formula	space group	theory	remark	LO phonon at Γ [cm⁻¹]	experimental value
CrBr3	R-3	r²SCAN+rVV10	the highest of several in any direction; with HSE06's ε∞	314	-
layered perovskite strontium orthotitanate	-	BLYP	the highest of several in any direction	665	-
cubic BZO	-	LDA	the highest of several	714	-
SbSeI (antimony selenoiodide)	No. 62	LDA	the highest of several in any direction	211	-
delafossite LaCuO2	R-3m	RPBE	the highest of several in any direction	642	-
cubic perovskite potassium magnesium trifluoride	-	PBE+D3	the highest of several	543	-
NaNO2	Imm2	HSE06+D3	the highest of several in any direction	1486	-
CdCl2 (cadmium(II) chloride)	No. 166	r²SCANh	the highest of several in any direction	236	-
tetragonal sodium thioantimonate	-	r²SCAN+D4	the highest of several in any direction	404	-
monoclinic gallium sesquisulfide	-	r²SCAN+rVV10	the highest of several in any direction	434	Ga2S3 (γ, F-43m): zone-centre LO phonon = 10.8 THz (298 K, infrared reflectivity)
RbClO3	R3m	PBEsol	the highest of several in any direction	1002	-
KTaO3	Pm-3m	revPBE+D3	the highest of several	782	-
perovskite NGO	-	r²SCAN+rVV10	the highest of several in any direction	662	-
GaN (gallium(III) nitride)	-	r²SCAN0	the highest of several in any direction	778	zone-centre LO phonon = 735 cm⁻¹ (wurtzite, 298 K, A1, Raman)
2H-SnS2	P-3m1	PBE	the highest of several in any direction	343	-
chalcopyrite ZnSnP2	I-42d	PBEsol	the highest of several in any direction	351	-
scheelite SrWO4	I41/a	HSE06	the highest of several in any direction	921	-
CuAs2O4	P42/mbc	r2SCAN	the highest of several in any direction; with HSE06's ε∞	777	-
chalcopyrite-type ZGP	-	r²SCAN+D3	the highest of several in any direction	409	-
ZnO (zinc(II) oxide)	-	RPBE	the highest of several in any direction	505	zone-centre LO phonon = 583 cm⁻¹ (wurtzite, E1, bulk, Raman)
rock-salt AgF	Fm-3m	revPBE	the same as its TO mode, since it is a metal in this method	133	zone-centre LO phonon = 9.6 THz (NaCl structure)
1T-zirconium(IV) sulfide	-	HSE06+D3	the highest of several in any direction	370	-
rocksalt ytterbium monotelluride	-	PBE	the same as its TO mode, since it is a metal in this method	111	zone-centre LO phonon = 145 cm⁻¹ (IR)
corundum-type chromium(III) oxide	-	revPBE+D3	the highest of several in any direction	665	-